First-principles data

compound  space group  case  theory  modulus of rigidity (G) [GPa]  Young's modulus of elasticity [GPa]
orthorhombic BaBr2  Pnma  -  r2SCAN  11  28
tetragonal La9Hg3N4  No. 123  NSP calculation  r2SCAN  39  101
rhombohedral HoOCl  No. 166  -  r2SCAN+rVV10  24  60
orthorhombic DyCrB4  No. 55  -  r2SCAN+rVV10  218  486
triclinic CsAgCu2Te2  No. 2  -  r2SCAN+rVV10  15  39
monoclinic La2CoTiO6  No. 12  -  r2SCAN+U  64  171
cubic BaZrSe3  No. 221  -  r2SCAN+rVV10  34.5  88.4
orthorhombic CsReN2S  No. 57  -  r2SCAN  9  23
CdPdF4  P21/c  -  r2SCAN  32  87
HfTi2N3Cl3  Pmmn  -  r2SCAN+rVV10  35  85
RbCu4Se3  P4/mmm  -  r2SCAN  17  45
rhombohedral MgZr5V4F30  No. 148  -  r2SCAN+U  19.5  31